{"formula": "antipolar Pbca ZrO₂ (001) slab in vacuum (6 cation layers)", "case": "indexed on a 10.1 × 5.3 × 5.1 Å cell, bare, doped with 1 La for Zr and 1 interstitial H per 53 Å² cell, dopants in the second cation layer", "xc": "r2SCAN+rVV10", "remark": "not checked against measurements", "mean CN_eff(La)": 6.5, "mean lanthanum bond length ⟨d⟩ [Å]": 2.460, "mean net atomic charge of La from Bader analysis [e]": 2.19, "shortest lanthanum–hydrogen distance [Å]": 3.21, "average change in bond vectors far from the dopants [Å]": 0.03}